{"formula": "tantalum phosphide (TaP)", "sg": "I41md", "xc": "r²SCAN + spin-orbit coupling", "remark": "The undoped crystal's own electrons and holes change the coefficient by 10 μV/K or more up to 10²⁰ per cm³ at 300 K, up to 10²⁰ at 600 K and up to 10²¹ at 900 K, and the second set's often at heavier doping and lower temperature too. Those values, of which some even have their sign reversed, hang on the overlap, and on giving electrons and holes the same relaxation time. r2SCAN can close a real gap. HSE06 gives these bands no gap", "intrinsic a-axis thermopower at 300 K [μV/K]": -13, "intrinsic a-axis thermopower at 600 K [μV/K]": -16, "intrinsic a-axis thermopower at 900 K [μV/K]": -17, "undoped c-axis Seebeck coefficient at 300 K [μV/K]": -9, "undoped c-axis Seebeck coefficient at 600 K [μV/K]": -39, "undoped c-axis Seebeck coefficient at 900 K [μV/K]": -47}